Relaxed structures from a DFT study of these cases:
- an O vacancy with added S near the interface of amorphous ZrO2 on amorphous Al2O3
- an O vacancy near the interface of amorphous ZrO2 on amorphous Al2O3

They can include metastable forms and reference structures, such as a clean host or a free molecule. Learned potentials proposed many of the starting structures, and made any amorphous part.

A periodic cell (Al52O157SZr40), relaxed in HSE06:
250
Lattice="11 0 0 0 11 0 0 0 23.5601" pbc="T T T"
Al 3.276 7.128 0.068
O 0.703 4.502 0.151
Zr 0.024 6.543 0.172
Zr 4.612 2.256 0.432
Zr 1.099 9.454 0.376
O 9.603 3.081 0.522
O 3.729 5.405 0.537
O 7.113 7.236 0.516
O 2.289 0.143 0.573
Zr 8.109 1.807 0.816
Zr 4.46 9.981 1.012
O 10.088 8.259 1.069
Zr 8.045 8.88 1.055
O 1.667 7.551 1.236
O 4.37 7.758 1.403
O 8.546 10.946 1.423
O 7.424 4.97 1.607
O 0.847 1.938 1.674
O 6.293 9.781 1.711
Zr 5.334 5.77 1.886
O 4.345 1.074 1.99
O 4.985 3.667 2.003
O 10.235 5.84 2.111
Zr 10.989 3.803 2.174
O 0.76 9.786 2.375
O 6.959 1.646 2.607
O 3.322 9.862 2.663
Zr 2.052 0.568 2.758
O 1.592 4.306 3.087
Zr 10.667 8.016 3.071
O 8.471 8.944 3.114
Zr 2.992 7.919 3.208
Zr 7.386 10.775 3.336
Zr 8.261 5.333 3.416
O 3.933 6.127 3.357
O 6.643 6.691 3.37
Zr 5.144 2.391 3.601
O 9.46 3.573 3.57
O 1.299 7.042 3.84
O 3.279 1.546 4.12
O 6.935 3.945 4.234
O 8.944 0.648 4.314
O 0.927 0.723 4.433
O 9.39 6.942 4.38
O 6.111 9.652 4.491
Zr 2.639 5.013 4.602
O 4.38 3.914 4.687
Zr 7.451 7.959 4.878
O 10.945 8.93 4.941
Zr 8.323 2.491 5.035
O 3.481 8.442 5.086
O 6.378 1.552 5.2
Zr 10.388 10.778 5.538
O 1.798 3.408 5.637
O 7.511 6.003 5.713
O 8.589 9.452 5.761
Zr 2.277 1.409 5.944
Zr 5.801 4.784 5.971
O 1.54 5.938 6.135
Zr 10.825 7.152 6.116
Zr 4.756 9.484 6.149
O 10.033 1.956 6.27
O 10.161 5.161 6.297
O 4.068 0.446 6.394
O 4.11 5.934 6.368
O 6.458 8.35 6.647
O 7.719 3.472 6.705
O 1.226 10.861 6.727
O 4.872 3.331 7.198
Zr 0.709 4.111 7.191
Zr 5.778 1.487 7.378
O 1.079 8.109 7.442
O 7.794 0.797 7.56
Zr 8.486 5.232 7.558
Zr 2.835 6.901 7.619
Zr 7.793 9.696 7.596
O 9.909 10.468 7.614
O 9.417 7.254 7.699
O 1.605 2.311 7.897
O 6.422 5.35 7.949
O 3.754 8.74 7.937
O 5.818 10.415 7.91
Zr 9.543 1.61 8.237
O 10.012 3.71 8.424
Zr 0.753 9.904 8.441
O 1.489 5.449 8.506
Zr 5.131 4.276 9.03
O 4.209 1.155 9.073
O 6.3 2.486 9.109
O 4.001 6.076 9.298
O 10.993 0.746 9.517
O 8.32 9.172 9.491
Zr 4.338 10.115 9.473
O 8.632 5.561 9.595
O 2.259 10.596 9.597
O 3.232 3.674 9.743
Zr 2.228 1.814 9.804
Zr 9.52 7.418 9.934
O 8.945 2.154 10.116
O 5.695 8.569 10.117
O 0.058 8.772 10.051
O 2.197 7.401 10.274
Zr 2.084 5.295 10.442
O 0.861 3.624 10.633
Zr 9.603 4.004 10.635
O 5.846 10.899 10.794
Zr 5.503 1.833 10.861
Zr 4.27 7.375 10.891
O 5.61 3.911 11.007
O 10.726 6.004 11.076
Zr 7.273 9.533 11.227
O 3.532 9.222 11.346
Zr 10.194 0.803 11.448
O 3.636 1.639 11.456
Zr 1.495 8.911 11.63
O 8.679 7.907 11.672
O 1.28 1.365 11.76
O 8.236 0.307 11.919
O 3.179 5.93 12.125
S 6.147 6.454 12.134
O 8.322 4.33 12.203
O 10.201 2.658 12.254
O 10.949 10.089 12.338
Al 0.9 3.106 12.375
Al 6.578 4.226 12.418
O 6.431 2.265 12.826
Al 2.735 1.172 12.915
Al 10.849 6.222 12.855
O 1.14 7.454 13.028
O 0.721 4.723 13.198
Al 7.82 7.389 13.226
O 7.165 9.117 13.23
Al 8.15 1.351 13.471
O 2.115 10.448 13.458
O 2.209 2.829 13.57
O 9.234 6.256 13.718
O 4.274 0.625 13.773
Al 2.854 6.55 13.789
O 9.822 0.719 13.885
O 3.604 8.177 14.118
Al 0.323 10.668 14.094
O 6.696 4.513 14.177
Al 8.481 4.552 14.214
Al 5.612 1.596 14.308
Al 3.627 10.007 14.436
O 8.681 2.799 14.454
O 7.002 0.53 14.626
O 4.436 5.842 14.656
Al 1.529 4.059 14.837
Al 6.9 9.762 14.845
O 6.882 7.306 14.955
O 0.85 1.17 15.127
Al 10.23 2.1 15.108
Al 4.992 7.53 15.144
O 1.993 5.804 15.219
Al 5.426 4.598 15.354
O 5.235 9.49 15.399
O 10.818 9.633 15.432
O 10.83 3.829 15.489
O 5.199 2.782 15.581
O 8.227 9.235 15.887
O 8.475 5.183 16.018
O 3.136 10.826 15.954
Al 2.204 1.333 16.23
O 2.386 3.178 16.175
Al 8.213 7.379 16.179
O 9.972 7.1 16.436
O 9.645 1.232 16.536
Al 10.249 5.181 16.633
Al 9.353 10.439 16.588
Al 0.068 8.457 16.717
O 4.356 7.346 16.804
Al 2.281 6.238 16.964
O 5.865 4.88 17.088
Al 4.348 10.32 17.215
O 1.642 7.906 17.343
Al 5.512 2.385 17.35
O 7.251 2.849 17.548
Al 7.648 4.655 17.53
O 0.736 5.494 17.527
O 5.342 0.71 17.572
O 7.348 7.164 17.717
Al 8.517 1.667 17.781
O 10.373 9.704 17.847
O 8.039 10.992 17.847
O 2.495 1.535 17.938
Al 2.539 3.377 17.962
Al 5.599 7.611 17.996
O 3.199 5.164 18.051
O 9.614 4.378 18.155
O 5.523 9.33 18.194
O 2.955 10.066 18.392
O 4.402 3.157 18.593
Al 4.896 4.969 18.642
Al 2.124 8.647 18.886
Al 6.847 10.271 18.886
O 1.175 3.533 19.142
Al 0.163 5.026 19.213
O 7.618 5.118 19.266
O 9.118 2.072 19.353
O 5.284 6.575 19.359
Al 2.667 0.501 19.451
Al 7.99 6.974 19.48
Al 10.687 10.377 19.455
O 0.845 0.638 19.749
O 9.711 6.889 19.697
O 7.622 8.873 19.701
Al 8.816 3.851 19.805
O 0.682 8.985 19.866
O 1.118 6.241 20.154
O 3.042 7.915 20.168
O 6.676 0.431 20.297
Al 0.984 2.307 20.404
O 2.735 1.99 20.481
O 5.327 4.432 20.457
Al 3.957 3.211 20.585
Al 0.003 7.547 20.619
O 9.439 10.797 20.596
Al 8.239 1.283 20.731
O 3.734 10.627 20.749
O 10.269 4.234 20.757
Al 2.682 6.305 21.004
O 7.827 3.052 21.08
Al 5.696 6.082 21.181
O 7.228 6.978 21.176
O 2.962 4.522 21.341
Al 7.216 8.716 21.402
Al 3.944 8.878 21.385
Al 5.245 0.291 21.451
O 5.043 2.232 21.607
O 5.632 9.374 21.727
Al 6.356 3.466 21.851
O 4.3 6.95 21.938
O 0.426 2.396 22.11
O 0.054 8.052 22.325
Al 9.489 10.634 22.342
O 8.425 1.014 22.506
Al 10.328 3.844 22.565
O 6.367 5.075 22.597
O 8.371 9.294 22.606
O 1.927 6.335 22.651
O 9.396 5.488 22.958
O 3.092 8.928 23.038
Al 2.467 4.543 23.113
O 0.02 10.942 23.099
O 5.055 0.368 23.225
O 2.74 2.775 23.442
Al 1.245 1.533 23.506
O 6.554 2.704 23.515
Al 7.731 5.684 23.539

A periodic cell (Al52O158Zr40), relaxed in r2SCAN:
250
Lattice="11 0 0 0 11 0 0 0 23.5601" pbc="T T T"
O 7.136 7.567 0.049
O 0.669 4.538 0.14
Al 3.245 7.152 0.11
Zr 10.994 6.589 0.153
Zr 4.621 2.284 0.442
Zr 1.12 9.477 0.42
O 9.579 3.155 0.544
O 2.318 0.165 0.621
O 3.667 5.418 0.581
Zr 8.137 1.802 0.836
O 10.139 8.337 1.069
Zr 8.112 9.034 1.076
Zr 4.539 9.975 1.06
O 1.678 7.529 1.266
O 8.708 10.956 1.346
O 4.407 7.793 1.379
O 7.361 5.292 1.512
O 0.842 1.945 1.684
O 6.364 9.878 1.808
O 4.345 1.129 2.016
O 5.031 3.688 1.985
Zr 5.203 5.767 1.982
Zr 10.993 3.811 2.142
O 10.199 5.903 2.11
O 0.906 9.685 2.486
O 6.979 1.606 2.558
O 3.43 9.926 2.735
Zr 2.18 0.643 2.789
O 1.625 4.318 3.028
Zr 10.566 7.991 3.088
O 8.507 8.896 3.131
Zr 2.825 8.053 3.27
Zr 8.225 5.328 3.357
O 3.785 6.284 3.362
O 9.47 3.609 3.523
O 6.56 6.673 3.459
Zr 5.254 2.438 3.636
Zr 7.393 10.776 3.577
O 1.166 6.992 3.984
O 9.161 0.713 4.113
O 3.407 1.627 4.172
O 6.957 3.867 4.225
O 9.32 6.869 4.41
O 1.072 0.721 4.465
O 4.432 4.12 4.532
O 6.014 9.481 4.475
Zr 2.617 5.037 4.564
Zr 7.422 7.893 4.906
O 6.619 1.283 5.012
Zr 8.402 2.457 4.977
O 10.842 8.901 4.996
O 3.31 8.488 5.149
Zr 10.457 10.822 5.481
O 1.853 3.374 5.606
O 8.392 9.743 5.597
O 7.469 5.903 5.789
Zr 2.446 1.406 6.013
Zr 10.946 7.07 6.047
Zr 5.705 4.725 6.135
O 1.65 5.874 6.235
Zr 4.752 9.41 6.171
O 10.078 1.858 6.255
O 10.261 5.061 6.266
O 4.159 0.352 6.385
O 4.188 5.986 6.498
O 7.823 3.32 6.732
O 6.512 8.262 6.687
O 4.889 2.998 6.786
O 1.32 10.861 6.762
Zr 0.841 4.058 7.205
Zr 8.509 5.13 7.445
O 1.095 8.021 7.488
Zr 5.759 1.471 7.615
O 9.449 7.215 7.566
Zr 7.797 9.693 7.555
O 9.941 10.406 7.561
O 7.773 0.78 7.786
Zr 2.881 6.856 7.779
O 1.836 2.312 7.944
O 5.823 10.314 7.912
O 3.739 8.712 7.978
O 6.45 5.1 8.133
Zr 9.584 1.525 8.227
O 10.17 3.576 8.408
Zr 0.809 9.865 8.415
O 1.631 5.315 8.609
O 4.234 1.062 9.066
O 6.206 2.648 9.322
O 8.79 5.466 9.445
O 8.371 8.966 9.36
O 0.073 0.704 9.493
O 4.123 5.975 9.47
Zr 4.38 10.009 9.541
Zr 9.616 7.344 9.718
O 2.27 10.451 9.75
Zr 2.345 1.771 9.881
Zr 5.596 4.565 9.914
O 5.698 8.407 10.027
O 0.108 8.7 10.038
O 9.028 2.102 10.144
O 3.57 3.604 10.136
O 2.36 7.369 10.257
Zr 9.812 3.959 10.477
Zr 2.25 5.209 10.535
O 1.02 3.52 10.618
O 5.998 10.774 10.665
Zr 5.535 1.698 11.008
O 10.85 5.925 10.971
Zr 4.398 7.275 11.079
Zr 7.285 9.191 11.108
Zr 10.205 0.809 11.414
O 6.118 6.123 11.39
O 8.417 7.423 11.43
O 3.674 1.252 11.491
O 3.683 9.15 11.502
O 8.487 10.768 11.526
Zr 1.593 8.961 11.553
O 8.236 4.355 11.72
O 1.315 1.342 11.796
O 5.78 3.558 11.79
O 3.297 5.923 12.24
O 10.263 2.7 12.335
Al 7.715 5.985 12.28
O -0.001 10.054 12.288
Al 0.983 3.056 12.395
O 6.916 1.593 12.654
Al 10.945 6.19 12.729
Al 7.261 3.328 12.851
Al 2.771 1.146 12.994
O 1.194 7.437 12.971
O 0.904 4.742 13.119
Al 7.816 0.165 13.214
O 7.022 9.471 13.174
O 9.325 6.039 13.45
O 2.076 10.458 13.459
O 2.249 2.795 13.632
O 9.533 0.521 13.726
Al 2.767 6.592 13.814
O 4.259 0.612 13.944
O 7.013 4.941 13.854
Al 0.259 10.621 14.009
O 3.477 8.202 14.23
O 8.51 3.025 14.28
Al 8.879 4.718 14.547
Al 3.473 10.014 14.506
O 4.46 5.941 14.647
Al 9.851 1.942 14.774
Al 1.42 4.153 14.83
O 7.001 0.28 14.87
Al 5.527 1.224 14.978
O 0.575 1.252 14.965
Al 6.743 9.449 14.952
Al 5.659 4.787 15.06
O 6.564 7.58 15.202
O 5.472 3.012 15.271
O 10.562 4.275 15.343
O 1.987 5.85 15.275
Al 4.774 7.582 15.334
O 10.764 9.67 15.382
O 5.002 9.569 15.568
O 8.205 9.203 15.937
O 2.818 10.824 15.97
O 8.327 5.449 16.107
Al 1.911 1.355 16.208
O 2.077 3.201 16.202
Al 8.091 7.426 16.238
O 9.421 1.291 16.376
O 9.913 7.21 16.48
Al 9.216 10.489 16.556
Al 10.231 5.414 16.748
Al 0.027 8.567 16.709
O 5.125 1.031 16.775
O 5.817 4.851 17.014
Al 2.279 6.331 17.02
O 4.183 7.391 16.996
Al 5.481 2.747 17.129
Al 4.265 10.455 17.117
O 1.592 8.007 17.338
O 7.231 2.911 17.509
Al 7.605 4.705 17.567
O 0.72 5.609 17.606
Al 8.442 1.694 17.761
O 7.26 7.292 17.821
O 10.344 9.859 17.799
O 7.969 0.017 17.91
O 2.377 1.547 17.915
Al 2.46 3.386 17.965
O 9.562 4.454 18.132
O 3.134 5.171 18.071
Al 5.52 7.786 18.103
O 5.539 9.562 18.213
O 3.002 10.139 18.413
O 4.362 3.165 18.481
Al 4.833 5.027 18.606
Al 2.126 8.723 18.873
Al 6.966 10.193 19.083
O 1.108 3.576 19.154
O 9.088 2.131 19.308
Al 0.135 5.093 19.268
O 7.569 5.155 19.267
O 5.221 6.629 19.38
Al 10.669 10.445 19.432
Al 2.634 0.55 19.473
Al 7.961 7.004 19.538
O 9.702 6.894 19.684
O 0.831 0.678 19.8
Al 8.784 3.899 19.794
O 0.646 9.034 19.812
O 7.589 8.812 19.939
O 1.1 6.29 20.192
O 3.015 7.981 20.174
O 6.654 0.487 20.314
O 2.719 2.056 20.449
Al 0.955 2.359 20.427
O 5.283 4.441 20.378
O 9.41 10.864 20.547
Al 3.939 3.255 20.61
Al 10.982 7.608 20.608
Al 8.229 1.345 20.719
O 10.224 4.28 20.76
O 3.714 10.678 20.794
Al 2.661 6.358 21.027
O 7.788 3.105 21.052
Al 5.617 6.063 21.159
O 7.226 6.832 21.209
O 2.944 4.561 21.357
Al 3.917 8.914 21.424
Al 5.252 0.296 21.489
O 5.017 2.267 21.632
Al 7.187 8.534 21.745
O 5.615 9.373 21.779
Al 6.347 3.471 21.891
O 4.263 6.971 21.943
O 0.405 2.45 22.124
O 0.048 8.106 22.307
Al 9.544 10.725 22.308
O 8.497 1.118 22.476
Al 10.281 3.892 22.572
O 6.226 5.077 22.611
O 8.46 9.41 22.603
O 1.905 6.368 22.665
O 9.345 5.552 22.935
Al 2.433 4.565 23.124
O 3.051 8.945 23.057
O 0.096 10.991 23.06
O 5.111 0.387 23.261
O 2.724 2.792 23.445
Al 7.63 5.881 23.365
Al 1.247 1.537 23.511
O 6.582 2.72 23.524
